amorphous HfO₂ surface bearing 6.7 OH groups per nm², reaction C6H5FN* + H* → FC6H4NH2 at a full inhibitor layer of FC6H4NH2 (bound by FC6H4NH2 + OH* → C6H5NF* + H2O; 3.3 per nm²), 1.19 nm² cell | transition-state theory on rev-vdW-DF2//r2SCAN+rVV10 (remark: r2SCAN+rVV10 missed its lab check on layers' densities and losses; one patch of a glass that a learned potential made; with estimated vibrations) | log10 of the net rate per site in s⁻¹, ignoring competing reactions (150 °C): 1.8 | log10 of the net rate per site in s⁻¹, ignoring competing reactions (250 °C): 4.1 | log10 of the net rate per site in s⁻¹, ignoring competing reactions (350 °C): 5.6 | log10 of the net rate per site in s⁻¹, ignoring competing reactions (450 °C): 6.7
clean TiN (100) facet, Mo(CO)6 adsorbed on a full inhibitor layer of octylphosphonic acid (bound by OctPO3H2 → PC8H18O3* + ½ H2; 5.0 per nm²), less one molecule per cell,, 1.78 nm² cell | r2SCAN+rVV10 (remark: not checked against measurements) | molecular adsorption energy (negative if bound): -0.59 eV